Simulation summary

| compound | symmetry | method | F_vib(50 K) [meV atom⁻¹] | F_vib(100 K) [meV atom⁻¹] | F_vib(200 K) [meV atom⁻¹] | F_vib(298 K) [meV atom⁻¹] | F_vib(600 K) [meV atom⁻¹] | F_vib(1000 K) [meV atom⁻¹] |
|---|---|---|---|---|---|---|---|---|
| tetragonal Sn2HgMgP4 | I-4, No. 82 | r²SCAN+rVV10 | 39 | 34 | 16 | -12 | -140 | -368 |
| tetragonal MnBa2O4 | I4/mmm, No. 139 | r²SCAN+U | 51 | 49 | 37 | 17 | -86 | -278 |
| wurtz-kesterite SnZnLi2S4 | - | r2SCAN | 44 | 41 | 27 | 3 | -111 | -320 |
| orthorhombic ZrGeTeSe3 | Cmc21, No. 36 | r²SCAN+rVV10 | 27 | 22 | 0.0 | -33 | -177 | -428 |